DFT results

SiH2Cl2* → SiH2Cl* + Cl* on Si-terminated IrSi(011) (b < a < c) with 5.1 F nm⁻² preadsorbed (1.57 nm² cell) was studied in r2SCAN+rVV10//rev-vdW-DF2 (remark: not checked against measurements; it may split as it lands), where its reaction energy for separately adsorbed reactants and products equals -0.46 eV.

a CuInP2S6-type monolayer of AgLaP2S6 (relaxed from a polar start, dipole pointing down) was studied in HSE06 on r2SCAN+rVV10 geometries (remark: not checked against measurements; another form is lower than the polar one), where its valence band maximum relative to the vacuum above (at M) equals -7.115 eV and its E_CBM at K w.r.t. the vacuum above the top surface equals -3.739 eV.

the reaction 5 TiCpCl3(g) + 23 SiH4(g) → Ti5Si3(s) + 5 cyclo[CH(SiH3)CHCHCHCH](g) + 15 SiH3Cl(g) + 16 H2(g) was studied in rev-vdW-DF2 (remark: this method missed its lab check, putting depositions too far uphill), where its electronic energy change of the reaction, ΔE equals 6.09 eV, its reaction free energy ΔG(T = 200 °C, pi = 1 bar for each gas) equals 0.88 eV, its reaction free energy ΔG(T = 300 °C, pi = 1 bar for each gas) equals -0.10 eV and its reaction free energy ΔG(T = 400 °C, pi = 1 bar for each gas) equals -1.15 eV.

the second transition state in the aqueous cleavage of the Si-H bond of Si(SiH3)3-H (a cluster model of silicon) by OH⁻ (1 further explicit water, etchant at 1 mol/L, associative path; at this point: Si-H breaks and H transfer) was studied in ωB97M-V/SMD//B3LYP-D4, where its Wiberg bond order between the central Si and the leaving H equals 0.13, its IAO net charge q(Si) of the central atom equals 0.49 e and its IAO charge on the leaving H equals -0.53 e.

Within r2SCAN+rVV10//rev-vdW-DF2, TiF2* + H* → TiF* + HF* over Si/Ti-terminated C54-TiSi2(131), axes labelled so that a < b < c (remark: this method puts whole depositions too far uphill) is found to have a reaction energy for separately adsorbed reactants and products of 2.40 eV.

An In vacancy neighboring Mg replacing Zn in InGaZnO4 in P2/m, no. 10 (with its cations ordered, on the In site with 6 O neighbours at a mean 2.19 Å, net spin 1 μB at charge 0 and 2 μB at charge -1, in a metastable form at charge 0) was studied in HSE06 + one-dimensional multiphonon theory (remark: the same atoms are lower as another defect; may be a broken-symmetry spin state; the pair isn't bound at some charges; depends on the cell's size; from an extrapolated curve; near or past the s-wave limit, so it only shows fast capture; such values missed their lab check badly, and real capture can be far faster), where its direct multiphonon hole capture cross-section at 300 K, charge state -1 equals 2.2e-13 cm², its direct multiphonon hole capture cross-section at 150 K, charge state -1 equals 4.5e-13 cm², its direct multiphonon hole capture cross-section at 450 K, charge state -1 equals 1.5e-13 cm², its direct multiphonon rate coefficient for hole capture at T = 300 K into the defect with initial charge q = -1 equals 1.8e-06 cm³/s and its apparent activation energy Eσ for hole capture at charge -1, from the cross-section near 300 K equals -0.03 eV.

Within r2SCAN+rVV10, one CH4 molecule in a-SiC:H with 42 at.% H (modeled as Si40C44H60) (at one cell's bottleneck, in a ring of 9 Si and 9 C atoms, centred 1.29 Å from the nearest atom of the undisturbed glass, closest contact H to H 1.69 Å, at the transition state) (remark: the glass is a bond-switching model) is found to have a 7th highest harmonic vibrational wavenumber of the guest in the rigid glass of 1360 1/cm, a 8th highest harmonic vibrational wavenumber of the guest in the rigid glass of 1320 1/cm, a 9th highest harmonic vibrational wavenumber of the guest in the rigid glass of 1300 1/cm, a 10th highest harmonic vibrational wavenumber of the guest in the rigid glass of 730 1/cm, a 11th highest harmonic vibrational wavenumber of the guest in the rigid glass of 510 1/cm and a 12th highest harmonic vibrational wavenumber of the guest in the rigid glass of 400 1/cm.

the RuO2/o-Hf0.5Zr0.5O2/RuO2 stack in short circuit ((001)-oriented Pca2_1 film, O-terminated (100) electrodes) (8 cation planes thick, ordered alloy, rutile RuO2 strained to fit the film, abrupt single-domain model, polarization counted from cubic fluorite, with 1/2 O removed and 1/2 F added for each outermost cation at its top interface) was studied in PBEsol with a finer k-mesh on r2SCAN+rVV10 geometries (remark: not checked against measurements; an electrode reconstructed; an energy is sensitive to spin), where its up-polarity energy with respect to down polarity equals 0.30 J m-2.

Within LAK on r2SCAN geometries, an O atom (bonded to 3 In; 2.93 Å from the defect) at an O vacancy holding one H (charge +1; as H on metal; the missing O was bonded to 2 In and 2 Zn; nearest metals Zn at 1.8 Å, Zn at 2.0 Å, In at 2.1 Å, In at 3.0 Å and In at 3.7 Å) in a-InZnO (In:Zn = 2:1) (remark: such values missed their lab check; a learned potential made the glass; includes a lasting rearrangement of the glass) is found to have a NQCC C_Q for ¹⁷O of 3.84 MHz.

Within r2SCAN+rVV10, a gain peak (mostly the bend of OH bonded to two Al; the lower in wavenumber of 2 such) in the infrared difference spectrum (after less before, reacting groups only, field normal to the surface, 20 cm-1 line width) of the step O-H* + HfCl4 → O-HfCl3* + HCl on a-Al2O3 terminated by OH at an areal density of 7.2 nm⁻² (1.1 nm² cell) (remark: not checked against measurements; one small patch, and a learned potential made the glass; other bonds also changed, which the equation doesn't show; the product may have lower forms) is found to have a ΔIIR gained per cell (equal-height single line) of 15 km/mol.

Within DD-r2SCAN + one-dimensional multiphonon theory with HSE06 coupling, Au replacing Ga in zinc-blende GaAs in F-43m, no. 216 (net spin 3 μB at charge +1 and 2 μB at charge 0) (remark: the spin is unsure; such values missed their lab check badly, and real capture can be far faster) is found to have a direct multiphonon hole capture cross-section at 300 K, charge state 0 of 3.8e-15 cm².

Within DD-RSH-CAM, Ge replacing Cd in zinc-blende CdTe is found to have a zero-phonon line for electron capture in charge state +1 of 0.98 eV, a relaxation energy for electron capture in charge state +1 of 0.34 eV, an avg. phonon energy (e⁻ capture at q = +1) of 16 meV, a lower bound on the electron–phonon coupling strength (Huang–Rhys S) for electron capture at defect charge +1 of 21.1, a classical nonradiative multiphonon (NMP) barrier for electron capture in charge state +1 of 0.31 eV and an emission peak energy for radiative electron capture in charge state +1 of 0.64 eV.

Within ωB97M(2) with measured sublimation enthalpies, the reaction WBr5(g) + 5/8 Si2H6(g) → W(s) + 5/4 SiBr4(g) + 15/8 H2(g) (remark: the same calculation in ωB97M-V missed its lab check) is found to have a ΔH_rxn(298 K) of -3.20 eV.

A C atom (in C8H21N2Si; bonded to 3 H and C; one of 5 alike) of reacted SiH2(NHtBu)2 (split into C8H21N2Si (on Cu and O) and OH (with O from the slab, with no bond to the surface)) on bare (111) face of Cu2O (coverage 0.81 per nm²) was studied in HSE06 ΔSCF on r2SCAN+rVV10 geometries (remark: not checked against measurements; another termination may be more stable; the surface is metastable, as it has a lower form; includes a rearrangement of the slab; other products may be lower), where its core-level C 1s binding-energy shift (relative to C bonded to 3 H and C in gaseous SiH2(NHtBu)2) equals -0.37 eV.

Interstitial Ir diffusion in Ta in Im-3m, no. 229 was studied in PBEsol on r2SCAN geometries (remark: not checked against measurements), where its dissolution energy of Ir at the rate-limiting saddle point (reference: bulk iridium) equals 3.14 eV.

layered hexagonal (held flat) Al0.67Sc0.33N with C on 4.17% of the anion sites and O on 4.17% of the anion sites (stress-free, one quasi-random Al32Sc16C2N44O2 cell) was studied in r2SCAN+rVV10, where its effective coordination number of aluminum equals 4.4, its mean bond length at Al sites equals 1.971 angstrom, its effective coordination number of scandium equals 4.8, its mean bond length at Sc sites equals 2.111 angstrom, its effective coordination number of nitrogen equals 4.5 and its mean bond length at N sites equals 2.009 angstrom.

Within PBEsol on r2SCAN+rVV10 geometries, an unsupported (112) nanosheet comprising 8 cationic layers of t-Hf0.5Zr0.5O2 (P42/nmc) (indexed on a 3.6 × 3.6 × 5.2 Å cell, Hf and Zr in alternate planes, with 1 × (O replaced by 2 Cl) on each face per 37 Å² cell) (remark: not checked against measurements; it may have no barrier to the lower form; only metastable) is found to have a surface energy γ (mean of both faces, relative to the crystal and free HCl and H2O at 0 K) of 0.5 J m-2, an E − E_ref (ref.: bulk monoclinic P21/c with isolated HCl and H2O at 0 K) of 251.6 meV per cation and a magnitude of the vacuum-level offset between the two faces of 0.09 eV.

Sc impurity in the Σ17 (410)/[001] symmetrical tilt grain boundary of fcc Cu (one solute atom per 0.79 nm²) was studied in RPBE (remark: only its sign in r2SCAN was checked against measurements), where its solute-induced change in the work of separation per solute atom in the Rice-Wang model, lowest-energy site on either fracture surface (negative = embrittling) equals 0.85 eV.

Within TASK, O interstitial near the amorphous HfO2/amorphous InGaZn4O7 interface (4.0 Å into the amorphous InGaZn4O7 from interface 2, bonded to 1 O at charge +2, bonded to 4 Zn at charge -2) (remark: one site in one model; a metastable level in HSE06; the glass itself may hold the carrier; the same calculation in HSE06 missed its lab check) is found to have a 0/-1 CTL referenced to the VBM of amorphous InGaZn4O7 of 0.73 eV and a -1/-2 CTL referenced to the VBM of amorphous InGaZn4O7 of 0.63 eV.

Within DD-RSH-CAM, Ge on In's site in InAl3As4 in P-43m (an ordered alloy) is found to have a minimum Ge–As interatomic distance in charge state 0 of 2.53 angstrom, an off-center distance of the Ge dopant, charge state 0 of 0.00 angstrom, a minimum Ge–As interatomic distance in charge state -1 of 2.49 angstrom and an off-center distance of the Ge dopant, charge state -1 of 1.42 angstrom.

The O self-interstitial neighboring Si replacing La in hexagonal La2O3 (charge 0, spin 1/2, about C1 symmetry, nucleus: Si with 4 O at 1.65 to 1.66 Å, part of the defect, 3.07 Å from the atom with the most spin) was studied in HSE06 (remark: this charge is never the stable one), where its ∫(ρ↑ − ρ↓) dV over the atom's Voronoi cell equals -0.001 electrons, its net s-electron spin within the atom's projector augmented-wave sphere equals -0.002 electrons, its site-projected net spin of p character (PAW sphere) equals -0.003 electrons and its d-projected spin magnetization within the atom's PAW sphere equals 0.002 electrons.

interstitial Ir in a-C:H (36 at.% H) (charge 0, mean over cells) was studied in PBEsol on r2SCAN geometries (remark: not checked against measurements; the glass is a bond-switching model; charge or spin leaves the guest in some cells; a saddle is unconfirmed; a lower path may be missing), where its energy barrier to migrate 10 Å from the most stable site equals 3.49 eV.

Within HSE06, Si replacing Hf in HfO2 in Pca2_1, no. 29 (net spin 1 μB at charge -1 and 0 μB at charge -2) is found to have an ε(1−/2−) − Ev of 5.06 eV and an Ec − ε(1−/2−) of 1.03 eV.

C trapped at a vacancy of N in Ta5N6 in P63/mcm was studied in PBEsol on rescaled r2SCAN geometries (remark: not checked against measurements; the real crystal is probably full of vacancies, unlike this ideal one), where its log10 of the vacancy-to-host-atom ratio at which half of the carbon is trapped at 100 °C equals -73.9, its log10 of the vacancy-to-host-atom ratio at which half of the carbon is trapped at 400 °C equals -41.1 and its log10 of the vacancy-to-host-atom ratio at which half of the carbon is trapped at 800 °C equals -25.9.